Computed values

| formula | case | theory | remark | result |
|---|---|---|---|---|
| H_i defect in amorphous Ga-Zn oxide, cation ratio Ga:Zn = 2:1 | avg. over sites | HISS + transition-state theory with r²SCAN prefactors | a learned potential made the glass; not checked against measurements | log10(k/s⁻¹) for the lowest-barrier M–H → hydroxyl conversion at 100 °C, q = -1 -10.1; log10(k/s⁻¹) for the lowest-barrier M–H → hydroxyl conversion at 250 °C, q = -1 -3.4; log10(k/s⁻¹) for the lowest-barrier M–H → hydroxyl conversion at 400 °C, q = -1 0.3 |
| H_O in a-InGaZnO₄ (cooling rate 270 K/ps) | avg. over sites | DD-PBE0 + transition-state theory with r²SCAN prefactors | a learned potential made the glass; not checked against measurements; in r2SCAN it would probably ionise first at some sites | log10(k/s⁻¹) for the lowest-barrier M–H → hydroxyl conversion at 100 °C, q = +1 -4.1; log10(k/s⁻¹) for the lowest-barrier M–H → hydroxyl conversion at 250 °C, q = +1 0.9; log10(k/s⁻¹) for the lowest-barrier M–H → hydroxyl conversion at 400 °C, q = +1 3.7 |
| an O vacancy in amorphous In-Ga-Zn oxide (In:Ga:Zn = 2:1:2) | mean over sites | r²SCAN + transition-state theory | a learned potential made the glass; not checked against measurements | lg(k/s⁻¹) of lowest-barrier vacancy hopping at 100 °C in charge state +2 5.1; lg(k/s⁻¹) of lowest-barrier vacancy hopping at 250 °C in charge state +2 7.4; lg(k/s⁻¹) of lowest-barrier vacancy hopping at 400 °C in charge state +2 8.7 |
| V_O filled by two H in amorphous In-Ga-Zn-O, In:Ga:Zn = 3:1:2 | avg. over sites | HSE06 (relaxed in HSE06) + transition-state theory with r²SCAN prefactors | a learned potential made the glass; not checked against measurements; in r2SCAN it would probably ionise first at some sites | log10(k/s⁻¹) of the lowest-barrier metal-to-metal H hop at 100 °C, q = 0 2.5; log10(k/s⁻¹) of the lowest-barrier metal-to-metal H hop at 250 °C, q = 0 5.4; log10(k/s⁻¹) of the lowest-barrier metal-to-metal H hop at 400 °C, q = 0 7.0 |